First-principles data

According to HSE06, Al on Sn's site next to Zn on Sn's site in rutile SnO2 in P42/mnm (charge -2, spin 1/2, about Cs symmetry, nucleus: Sn with 6 O at 1.99 to 2.12 Å, 3.67 Å from the atom with the most spin) has a Voronoi atomic spin population ρ of 0.000 electrons.
According to r²SCAN on HSE06 geometries, La on Hf's site next to interstitial Li in monoclinic HfO2 in P21/c (charge +2, spin 1, about C1 symmetry, nucleus: Hf with 7 O at 2.01 to 2.38 Å and 1 Li at 2.78 Å, 3.96 Å from the atom with the most spin) has a Voronoi atomic spin population ρ of -0.013 electrons.
According to HSE06, an Y-for-La substitution paired with a Hf-for-La substitution in hexagonal La2O3 in P-3m1, #164 (charge 0, spin 1/2, about C1 symmetry, nucleus: La with 7 O at 2.34 to 2.67 Å, 6.59 Å from the atom with the most spin) has a Voronoi atomic spin population ρ of 0.005 electrons, an integrated d spin density inside the atomic PAW sphere of 0.003 electrons and a f-orbital spin population in the atom's PAW sphere of 0.001 electrons.
According to r²SCAN on HSE06 geometries, C on Si's site next to vanadium (V, which isn't a vacancy) on Si's site in 4H-SiC in P63mc (4H polytype, charge -1, spin 1, on the quasi-cubic site of Si and the quasi-cubic site of Si, about C1 symmetry, nucleus: Si with 4 C at 1.88 to 1.92 Å, 3.03 Å from the atom with the most spin) has a Voronoi atomic spin population ρ of 0.013 electrons.
At the DD-PBE0 on HSE06 geometries level, a N-for-O substitution paired with a F-for-O substitution in HfSiO4 in I4_1/amd, #141 (charge +1, spin 1/2, about Cs symmetry, nucleus: Hf with 6 O at 2.03 to 2.23 Å, 1 N at 2.28 Å and 1 F at 2.31 Å, 2.28 Å from the atom with the most spin) shows a Voronoi atomic spin population ρ of -0.011 electrons.
At the DD-PBE0 on HSE06 geometries level, P on Ge's site next to Sb on Si's site in zinc-blende SiGe in F-43m (an ordered alloy, charge +1, spin 1/2, about C3v symmetry, nucleus: Si with 4 Ge at 2.40 Å, 5.83 Å from the atom with the most spin, mean of 3 alike) shows a Voronoi atomic spin population ρ of 0.014 electrons.
At the DD-PBE0 on HSE06 geometries level, H in an interstitial position paired with an Y-for-Al substitution in w-AlN (charge 0, spin 1/2, about Cs symmetry, nucleus: Y with 1 H at 2.15 Å and 5 N at 2.16 to 2.90 Å, part of the defect, 2.15 Å from the atom with the most spin) (remark: this charge is never the stable one) shows a Voronoi atomic spin population ρ of 0.019 electrons.
According to r²SCAN on HSE06 geometries, a Si-for-Al substitution paired with a C-for-Al substitution in α-Al2O3 in R-3c, #167 (charge -1, spin 1/2, about C1 symmetry, nucleus: Si with 3 O at 1.61 to 1.63 Å and 1 C at 1.79 Å, part of the defect, 1.79 Å from the atom with the most spin) has a Voronoi atomic spin population ρ of 0.003 electrons.
According to r²SCAN on HSE06 geometries, Ga on As's site next to O on As's site in zinc-blende GaAs in F-43m (charge 0, spin 1/2, about C1 symmetry, nucleus: Ga with 3 As at 2.44 to 2.49 Å and 1 Ga at 2.50 Å, 2.5 Å from the atom with the most spin) has a Voronoi atomic spin population ρ of 0.180 electrons.
According to PBEsol on HSE06 geometries, a substitutional Bi impurity paired with a substitutional Au impurity in c-Si (charge +1, spin 3/2, about C3v symmetry, nucleus: Si with 4 Si at 2.34 to 2.36 Å, 6.4 Å from the atom with the most spin, mean of 3 alike) (remark: the ground state is unsure; not a gapped ground state in this method) has a Voronoi atomic spin population ρ of 0.027 electrons.
According to HSE06, In on the P site in zinc-blende InP (charge +2, spin 1, about C3v symmetry, nucleus: P with 4 In at 2.54 to 2.55 Å, 8.39 Å from the atom with the most spin, mean of 6 alike) (remark: the ground state is unsure) has a Voronoi atomic spin population ρ of 0.014 electrons, a s-projected spin magnetization within the atom's PAW sphere of 0.001 electrons and a PAW-sphere p spin population of the atom of 0.007 electrons.
At the DD-PBE0 on HSE06 geometries level, Se on O's site in monoclinic ZrO2 in P21/c (charge -1, spin 1/2, on the O site with 3 Zr at a mean 2.09 Å, about C1 symmetry, nucleus: Zr with 6 O at 2.14 to 2.27 Å and 1 Se at 2.49 Å, with the most spin) shows a Voronoi atomic spin population ρ of 0.374 electrons.
According to PBEsol on HSE06 geometries, a W-for-Hf substitution paired with a Mg-for-Hf substitution in ordered Hf0.5Zr0.5O2 in Pc, #7 (polar orthorhombic phase, Hf and Zr in alternate (001) planes, charge -1, spin 1/2, about C1 symmetry, nucleus: Zr with 7 O at 2.02 to 2.26 Å, 3.44 Å from the atom with the most spin) has a Voronoi atomic spin population ρ of 0.007 electrons.
According to HSE06, a Zr-for-Si substitution paired with a F-for-O substitution in α-quartz SiO2 in P3_221, #154 (charge 0, spin 1/2, about C1 symmetry, nucleus: Si with 3 O at 1.61 to 1.62 Å and 1 F at 1.69 Å, 3.01 Å from the atom with the most spin) (remark: this charge is never the stable one) has a Voronoi atomic spin population ρ of 0.171 electrons, a s-projected spin magnetization within the atom's PAW sphere of 0.013 electrons, a PAW-sphere p spin population of the atom of 0.026 electrons and an integrated d spin density inside the atomic PAW sphere of 0.017 electrons.
At the r²SCAN on HSE06 geometries level, a substitutional Si impurity paired with a substitutional S impurity in diamond (C) (charge -1, spin 1/2, about Cs symmetry, nucleus: Si with 3 C at 1.72 to 1.73 Å and 1 S at 1.93 Å, part of the defect, 2.73 Å from the atom with the most spin) shows a Voronoi atomic spin population ρ of 0.011 electrons.
According to HSE06, an Os-for-Ge substitution in rutile GeO2 (charge 0, spin 1, about D2h symmetry, nucleus: Os with 6 O at 1.95 to 1.97 Å, part of the defect and with the most spin) has a Voronoi atomic spin population ρ of 1.447 electrons, a s-projected spin magnetization within the atom's PAW sphere of 0.069 electrons, a PAW-sphere p spin population of the atom of 0.011 electrons, an integrated d spin density inside the atomic PAW sphere of 1.471 electrons and a f-orbital spin population in the atom's PAW sphere of -0.012 electrons.